First-principles data

## C [Fd-3m], Ir on C's site, charge -1
PBEsol results
remark: from a small supercell, whose images affect the defect strongly; the force constants are rough
on-site force constant of Ir along the softest direction: 52.6 eV/Å²
on-site IFC of Ir (intermediate axis): 52.6 eV/Å²
on-site force constant of Ir along the stiffest direction: 63.1 eV/Å²

## β-gallium oxide [No. 12], substitutional Ir on the Ga site (Ir_Ga), octahedral Ga site, neutral charge state
r2SCAN results
on-site force constant of Ir along the softest direction: 33.1 eV/Å²
on-site IFC of Ir (intermediate axis): 41.5 eV/Å²
on-site force constant of Ir along the stiffest direction: 43.6 eV/Å²